crystal, space group, theory, transverse speed of sound in a polycrystal [km/s], elastic Debye temperature [K]
Pt₄Ni₄Ru₄TiTa₃, Immm, MACE-MPA-0 (machine-learned potential), 2.965, 406.1